We ran r2SCAN meta-GGA on Nb-site Pb ($\mathrm{Pb_{Nb}}$) in ferroelectric LiNbO$_3$ (R3c) and found that its Bader charge of the Pb atom (defect charge +1) is 2.21 e, its Bader charge of the Pb atom (defect charge -1) is 2.23 e and its Bader charge of the Pb atom (defect charge -3) is 1.47 e.